Computed values

crystal, case, method, remark, CBM depth below vacuum [eV]
Te2Se, "ultrathin sheet, bilayer, 180° twist, Te on top of Te", r²SCAN+D3(BJ), doubtful, 5.35
germanium monophosphide, "ultrathin sheet, two monolayers stacked with a 180° twist, phosphorus above germanium", HLE17, -, 5.51
Po2Bi2S, "ultrathin sheet, bilayer, parallel stacking, Po over S", MS0, -, 4.42
PbAt2, "ultrathin sheet, parallel-stacked bilayer with At directly above non-interfacial At", r²SCAN+rVV10+SOC, -, 4.29